First-principles data

| crystal | symmetry | case | theory | calculated bandgap energy [eV] |
|---|---|---|---|---|
| AlBNP | P3m1 | (0001) biaxial strain, ε = -1.5% | vdW-DF3-opt2 | 1.06 |
| ScPdAgZn | Imm2 | - | HSE12s | 0.00 |